compound, symmetry, system, functional, remark, result
Ir(CO)3* + AlH3Cl* → IrH(CO)3* + AlH2Cl* step on the (110) surface of IrAl with mixed Al/Ir termination, -, -, harmonic transition-state theory on rev-vdW-DF2, this method missed its lab check on barriers; a bond is so stretched that an adsorbate may be little more than its pieces, base-10 logarithm of the per-site forward rate constant in s⁻¹ at 200 °C and unit coverages 4.8; base-10 logarithm of the per-site forward rate constant in s⁻¹ at 300 °C and unit coverages 6.2; base-10 logarithm of the per-site forward rate constant in s⁻¹ at 400 °C and unit coverages 7.2; base-10 logarithm of the per-site reverse rate constant in s⁻¹ at 300 °C and unit coverages 5.1
unsupported (100) nanosheet comprising 8 cationic layers of t-HfO2 (P42/nmc), -, "Miller indices referred to a 3.6 × 3.6 × 5.2 Å cell, 4 H2O adsorbed per 37 Å² surface cell on each side", one-shot HSE06 on r²SCAN+rVV10 orbitals and geometries, "the same calculation in r2SCAN+rVV10 missed its lab check; it may have no barrier to the lower form; rough, as the bare film leaves this phase; only metastable", total-energy change on adsorption per H2O added to the pristine slab (negative if stabilizing) -0.902 eV
amorphous InGaZnO4 of low density (5.24 g/cm³), -, "In atom (bonded to 5 O; 2.57 Å from the defect) at interstitial H (charge +1; as a hydroxyl; nearest metals Zn at 2.4 Å, In at 2.6 Å, Zn at 2.6 Å, Zn at 2.8 Å and In at 2.9 Å)", HSE06 on r²SCAN geometries, "such values missed their lab check, which had only other elements; a learned potential made the glass", indium-115 quadrupolar coupling C_Q 260 MHz
gaseous Sr(C5Me5), -, name: (pentamethylcyclopentadienyl)strontium, ωB97M-V//ωB97X-D3(BJ), -, contribution of strontium 5s atomic orbitals to the molecular orbital that loses an electron on vertical ionization 92 %; ionized-orbital character not attributable to occupied free-atom shells (vertical ionization) 6 %; hole-orbital RMS radius (vertical ionisation) 2.5 Å
bare GaN(10-10), -, "surface Ga atom (bonded to 3 N, and to O of the adsorbate; level with the adsorbate-free surface's top heavy atom; Ga-N 1.90 to 1.93 Å, Ga-adsorbate O 1.87 Å) beside reacted acetylacetone (enol) (split into C5H7O2 (on Ga) and H (on N)), coverage 1.01 per nm²", PBEsol ΔSCF on r²SCAN+rVV10 geometries, "its lab check passed, but had no case like this; its calibration, in a metal, may not carry over; other products may be lower", Ga 2p3/2 XPS binding energy referred to the vacuum level of the surface before adsorption and calibrated to a single measured peak 1122.14 eV
bare Ru(0001) surface, -, "reaction SiMe2Cl2 → SiC2H6* + Cl* + Cl* (in which further bonds part too; SiMe2Cl2 = dichlorodimethylsilane), 1.01 nm² surface unit cell, gas-phase pressure of 10 Pa", transition-state theory on optB88-vdW//r²SCAN+rVV10, r2SCAN+rVV10 missed its lab check on sticking probabilities; other bonds change too; with estimated vibrations, "log10 of net reaction events per site per second at 150 °C, disregarding competing reactions 1.7; log10 of net reaction events per site per second at 250 °C, disregarding competing reactions 1.4; log10 of net reaction events per site per second at 350 °C, disregarding competing reactions 1.2; log10 of net reaction events per site per second at 450 °C, disregarding competing reactions 1.1"
isolated system of one neutral boron atom and one neutral lead atom, -, "lowest-energy state found, classical scattering from the repulsive branch, as a function of c.m. collision energy", scalar-relativistic MP2, not checked against measurements, momentum-transport cross section for collisions at 100 eV 2.88 Å²; momentum-transport cross section for collisions at 300 eV 1.66 Å²; momentum-transport cross section for collisions at 1000 eV 0.802 Å²
"a single Mo adatom on bare TiN(111), ending in Ti", -, -, rev-vdW-DF2, the same calculation in r2SCAN+rVV10 missed its lab check on metal adatoms; the program warned about an electronic state, energy of adsorption from the free atom (negative for stable adsorption) -4.927 eV
"Hf0.5Zr0.5O2:Sm (Pca2₁, 6.25% cation-site substitution, 1.56% of O sites vacant for charge balance)", -, "stress-free, single Hf15Zr15Sm2O63 special quasirandom structure, collective polarization reversal through the Pbcm intermediate with oxygen crossing the cation planes", r²SCAN+rVV10, -, "average anion displacement during polarization switching, measured against the cations 0.700 Å; Z* of an anion averaged over its travel -2.03 e"
W(CO)6 adsorbate on non-crystalline Al2O3 with an areal density of 7.2 OH groups per nm², -, "intact molecule, surface coverage 0.90 nm^-2", r²SCAN+rVV10, "one small patch, and a learned potential made the glass; the surface is metastable, as it has a lower form; a bond of the surface opens", net Bader charge of the adsorbate -0.04 e; vacuum level shift upon adsorption 0.10 eV
IrLaGe3, "I4mm, No. 107", r2SCAN-optimized geometry, r²SCAN+SOC, -, "ρλ along the a axis at constant λ 26.5 ×10⁻¹⁶ Ω m²; ρ₀λ product along c (constant mean free path approximation) 18.4 ×10⁻¹⁶ Ω m²; ρλ (constant λ, from direction-averaged σ) 23.1 ×10⁻¹⁶ Ω m²"
monoclinic ZrO2, P21/c, "Ru migration by the interstitial mechanism, path: the lowest for long-range travel within one plane, charge +1", r2SCAN meta-GGA, not checked against measurements, barrier height for migration 2.92 eV